{"formula": "K3Fe(PO4)2", "sg": "P-3m1", "xc": "r2SCAN+U shifted to the HSE06 gap", "long-wavelength refractive index": 1.71, "high-frequency relative permittivity": 2.93, "refractive index n (λ = 589 nm)": 1.76, "optical anisotropy Δn in the long-wavelength limit": 0.010, "refractive-index anisotropy at 589 nm": 0.009, "V_d": 17}
{"formula": "InNaO6Se2", "sg": "Pnma", "xc": "r2SCAN shifted to the HSE06 gap", "long-wavelength refractive index": 1.82, "high-frequency relative permittivity": 3.29, "refractive index n (λ = 589 nm)": 1.85, "optical anisotropy Δn in the long-wavelength limit": 0.096, "refractive-index anisotropy at 589 nm": 0.104, "V_d": 36}
{"formula": "Cu2Se2SiTe2Zn", "sg": "C2", "xc": "r2SCAN shifted to the HSE06 gap", "long-wavelength refractive index": 2.95, "high-frequency relative permittivity": 8.70, "refractive index n (λ = 589 nm)": 3.41, "optical anisotropy Δn in the long-wavelength limit": 0.127, "refractive-index anisotropy at 589 nm": 0.225, "photon energy at which the direct absorption coefficient reaches 1 μm⁻¹ [eV]": 1.43}
{"formula": "Ba3Bi3In", "sg": "Cmce", "xc": "r2SCAN+rVV10 shifted to the HSE06 gap", "long-wavelength refractive index": 3.46, "high-frequency relative permittivity": 12.0, "refractive index n (λ = 589 nm)": 3.80, "optical anisotropy Δn in the long-wavelength limit": 0.134, "refractive-index anisotropy at 589 nm": 0.063, "photon energy at which the direct absorption coefficient reaches 1 μm⁻¹ [eV]": 0.85}
{"formula": "MgC2S2O6F6 (magnesium triflate)", "sg": "R-3", "xc": "r2SCAN+rVV10 shifted to the HSE06 gap", "long-wavelength refractive index": 1.50, "high-frequency relative permittivity": 2.24, "refractive index n (λ = 589 nm)": 1.51, "optical anisotropy Δn in the long-wavelength limit": 0.049, "refractive-index anisotropy at 589 nm": 0.050, "V_d": 87}
{"formula": "ordered In0.5Al0.5Se", "sg": "P-1", "xc": "r2SCAN+rVV10 shifted to the HSE06 gap", "long-wavelength refractive index": 2.91, "high-frequency relative permittivity": 8.46, "refractive index n (λ = 589 nm)": 3.24, "optical anisotropy Δn in the long-wavelength limit": 0.293, "refractive-index anisotropy at 589 nm": 0.191, "photon energy at which the direct absorption coefficient reaches 1 μm⁻¹ [eV]": 1.58}
{"formula": "GaInLa2O6", "sg": "P21/c", "xc": "r2SCAN shifted to the HSE06 gap", "long-wavelength refractive index": 2.06, "high-frequency relative permittivity": 4.23, "refractive index n (λ = 589 nm)": 2.10, "optical anisotropy Δn in the long-wavelength limit": 0.026, "refractive-index anisotropy at 589 nm": 0.027, "V_d": 38}
{"formula": "F10I6Rb6Sn5", "sg": "C2/m", "xc": "r2SCAN+rVV10 shifted to the HSE06 gap", "long-wavelength refractive index": 2.04, "high-frequency relative permittivity": 4.15, "refractive index n (λ = 589 nm)": 2.58, "optical anisotropy Δn in the long-wavelength limit": 0.242, "refractive-index anisotropy at 589 nm": 1.337, "photon energy at which the direct absorption coefficient reaches 1 μm⁻¹ [eV]": 2.15}